Calculated properties

Crystal	Space group	Case	Theory	Remark	Result
dissociative electron attachment to gas-phase ScH3 yielding ScH2⁻ + H	-	-	ωB97M-V//ωB97X-D3(BJ)	not checked against measurements; spin-contaminated	thermochemical threshold energy at 0 K 2.34 eV
H_i defect in amorphous In-Ga-Zn oxide, cation ratio In:Ga:Zn = 1:2:1	-	N = 171 atoms, sample 6	HSE06	a learned potential made the glass; not checked against measurements; the RPA puts such levels lower in energy	transition level below conduction band (+1/-1, between each charge's most stable site, counting only the hydride at -1) -0.75 eV; transition level below conduction band (+1/-1, between each charge's most stable site) -0.43 eV
CH3N(CH3)CH2C(CH3)O on the (111) surface of copper	-	-	r2SCAN+rVV10//rev-vdW-DF2	the same calculation in rev-vdW-DF2 missed its lab check	adsorption energy (negative if bound) -1.20 eV; formation energy (against CH4(g), H2O(g), NH3(g) and H2(g)) 4.91 eV
amorphous-phase InGaZnO4	-	Zn atom (bonded to 4 O; to 5 O without the defect; 2.57 Å from the defect) at an O vacancy (charge +2; the missing O was bonded to 2 In and 2 Zn; nearest metals Zn at 2.1 Å, In at 2.3 Å, In at 2.4 Å, Zn at 2.6 Å and Ga at 3.2 Å)	r²SCAN	not checked against measurements; a learned potential made the glass; without the cell's charged background, about 0.2 eV higher per unit of positive charge; with the core hole its sign may differ	initial-state Zn 1s binding-energy shift (relative to its element's mean in the defect-free film) -0.19 eV; initial-state Zn 1s binding-energy shift (relative to the same atom without the defect) 0.41 eV
bare Mo(110) surface	-	reaction TiCl4 → TiCl2* + Cl* + Cl* (in which further bonds part too), surface cell area 1.12 nm², p = 10 Pa	transition-state theory on rev-vdW-DF2//r2SCAN+rVV10	this method missed its lab check on sticking probabilities; a higher saddle may lie on the way; an unconfirmed saddle; other bonds change too; the adsorbed molecule has a nearly broken bond; the product can fall back, so it assumes a further step that takes 1 s; the saddle may be that of another motion; with estimated vibrations	log10 of the net rate per site in s⁻¹, ignoring competing reactions (150 °C) 1.0; log10 of the net rate per site in s⁻¹, ignoring competing reactions (250 °C) 0.7; log10 of the net rate per site in s⁻¹, ignoring competing reactions (350 °C) 0.4; log10 of the net rate per site in s⁻¹, ignoring competing reactions (450 °C) 0.3
layered hexagonal (held flat) GaN with Ca on 33.3% of the cation sites and Ta on 16.7% of the cation sites	-	stress-free, one quasi-random Ga24Ca16Ta8N48 cell	r2SCAN+rVV10	-	volume per cation site 26.36 Å³; c/a ratio 1.229
bare NiO(100)	-	1.38 nm² cell	r2SCAN+rVV10	-	highest occupied level of the slab (relative to vacuum) -4.81 eV; lowest unoccupied level of the slab (relative to vacuum) -2.89 eV
AuMe3(PMe3) adsorbed on α-cristobalite SiO2(101) with 4.9 single silanols per nm²	-	molecularly adsorbed at 0.61 per nm²	ωB97M-V//r2SCAN+rVV10	the same calculation in r2SCAN+rVV10 missed its lab check	adsorption energy (negative if bound) -1.02 eV
PtAl2	Fm-3m	off-center N_Pt	RPBE + defect scattering theory	not checked against measurements	residual resistivity in the dilute limit 14.0 μΩ cm per at.%
gas-phase reaction Al(iPr-amd)(C2H5)2 → Al(C2H5)2 + iPr-amd	-	iPr-amd: N,N'-diisopropylacetamidinate	optB88-vdW//PBE0-D3(BJ)	not checked against measurements	reaction enthalpy at 298 K 485.3 kJ/mol
otherwise H-covered Ge(110)	-	reaction Si3H8(g) → SiH(SiH3)2* + H* (dissociative adsorption) at two bonded surface atoms (bare Ge and bare Ge), 1.36 nm² cell	rev-vdW-DF2//r2SCAN+rVV10	r2SCAN+rVV10 missed its lab check on barriers	activation barrier (from the adsorbed state) 0.79 eV; transition-state energy (relative to the separated reactants) 0.31 eV; reverse barrier 1.73 eV; overall barrier (largest rise from any state to a later one) 0.79 eV
CH3NHCH2CH2N(CH3)CH3 on the mixed nickel/silicon-terminated NiSi (111) surface	-	-	optB88-vdW//rev-vdW-DF2	the same calculation in rev-vdW-DF2 missed its lab check	adsorption energy (negative if bound) -1.89 eV; formation energy (against CH4(g), NH3(g) and H2(g)) 3.07 eV
HfSiO4	I41/amd	oxygen divacancy, lowest-energy configuration for each charge state	r²SCAN	not checked against measurements	transition level above valence band (+2/+1) 2.50 eV; pressure coefficient of the transition level's height above the valence band (+2/+1) -18 meV/GPa; pressure coefficient of the transition level's depth below the conduction band (+2/+1) 43 meV/GPa
m-ZrO2(010) with TiN(001) top and bottom electrodes and 5.5 additional O atoms per nm²	-	Zr atom (bonded to 8 O at 2.07 to 2.50 Å; 4.0 Å from the defect's centre; 3.1 Å into the monoclinic ZrO2(010) from the electrode's outer plane) at C on O's site (0.8 Å outside the electrode's outer plane) in a stack	PBEsol ΔSCF on r2SCAN geometries	atoms' shifts narrowly missed their lab check; one small model of the interface; includes a wider rearrangement of the stack; atoms move off their sites; a final state screened by an electron from the metal, up to 1 eV under the poorly screened one; the oxide's binding energies are probably too high	difference of the Zr 3d binding energy from that of gaseous ZrF4 (the solid's counted from the Fermi level, and the gas's from the vacuum level) -8.81 eV
first transition state in the aqueous cleavage of the Si-N bond of Si(NHSiH3)2F-NHSiH3 (a cluster model of silicon nitride) by H2O2 (keeping its O-O bond)	-	3 further explicit waters, etchant at 1 mol/L, associative path; at this point: Si-O forms and H transfer	ωB97M-V/SMD//B3LYP-D4	-	Si-N Wiberg bond order (bond to the leaving group) 0.75; intrinsic atomic orbital charge on the central Si 1.77 e; intrinsic atomic orbital charge on the leaving N -1.18 e; Si-O Wiberg bond order (forming bond) 0.36
the reaction CH3CH(CH3)CH3* → CH3C(CH3)CH3* + H* on Si-terminated tetragonal WSi2(112)	-	-	RPBE//rev-vdW-DF2	-	energy of the transition state relative to the gas-phase reactant 1.84 eV
gas-phase reaction Al(CH3CH(CH2)CH3)2(CH3O) → Al(CH3CH(CH2)CH3)(CH3O)(CH3) + CH3CHCH2	-	-	transition-state theory on r2SCAN-D4//PBE0-D3(BJ) with Lindemann falloff	the same calculation in ωB97M-V missed its lab check on main-group rates	log10 of the rate constant in s⁻¹ (300 °C, in 100 Pa of N2) 0.3
the gas-phase dissociative electron attachment e⁻ + TaHF2 → TaHF + F⁻	-	-	ωB97M-V//ωB97X-D3(BJ)	not checked against measurements; a ground state's spin is unsure	thermochemical threshold energy at 0 K 3.60 eV
aqueous half-reaction [MoF5(OH)]⁻ + H⁺ + e⁻ ⇌ [MoF5(H2O)]⁻	-	-	PBE0-D3(BJ)/SMD//B3LYP-D4 with no outer waters	the same calculation in ωB97M-V/SMD missed its lab check; the method's mean absolute error on like measurements is 0.38 V	standard reduction potential vs SHE 0.46 V
Pca2₁ ZrO2 with 25% Ti on the cation sites	-	fully relaxed, single Zr24Ti8O64 SQS	r²SCAN	not checked against measurements; the polar phase is strongly distorted; the cell is held, and may deform if free	mean optical permittivity 5.26
hydroxylated wurtzite ZnO(0001) with 5.6 bridging OH/nm²	-	reaction O-H* + Sn(OMe)4 → O-Sn(OMe)3* + MeOH (first ligand exchange), lateral cell area of 1.08 nm²	transition-state theory on ωB97M-V//r2SCAN+rVV10	r2SCAN+rVV10 missed its lab check on barriers; other bonds change too; the polar slab has an unscreened field; the products lie above the transition state	log10 of the rate constant of crossing the barrier in s⁻¹ (from the adsorbed state, 100 °C) 5.2; log10 of the rate constant of crossing the barrier in s⁻¹ (from the adsorbed state, 200 °C) 7.0; log10 of the rate constant of crossing the barrier in s⁻¹ (from the adsorbed state, 300 °C) 8.2; log10 of the rate constant of crossing the barrier in s⁻¹ (from the adsorbed state, 400 °C) 9.0
BiPd2O4	P-1	r2SCAN-relaxed structure, a < b < c	PBEsol + Boltzmann transport with a constant relaxation time	the same calculation in r2SCAN missed its lab check on Hall coefficients for a constant mean free path; it has a gap, or nearly one, in some functional, so may be no metal; a component's sign depends on the scattering that is assumed; so anisotropic that a polycrystal's value can lie far from the mean	ordinary weak-field Hall coefficient at 295 K (negative if electron-like) (averaged over directions) -17.3 ×10⁻¹⁰ m³/C
non-crystalline Ga-Zn oxide of metal composition Ga:Zn = 5:1	-	Ga atom (bonded to 5 O; 3.87 Å from the defect) at an O vacancy holding one H (charge +1; as H on metal; the missing O was bonded to 2 Ga and 1 Zn; nearest metals Ga at 1.9 Å, Ga at 2.0 Å, Ga at 3.2 Å, Ga at 3.3 Å and Zn at 3.5 Å)	r²SCAN	not checked against measurements; a learned potential made the glass; without the cell's charged background, about 0.2 eV higher per unit of positive charge; with the core hole its sign may differ	initial-state Ga 1s binding-energy shift (relative to its element's mean in the defect-free film) -0.18 eV; initial-state Ga 1s binding-energy shift (relative to the same atom without the defect) 0.15 eV
gaseous SbCl2	-	name: antimony dichloride	ωB97M-V//ωB97X-D3(BJ)	not checked against measurements; a ground state's spin is unsure	adiabatic electron affinity 1.88 eV; anion vertical detachment energy 2.00 eV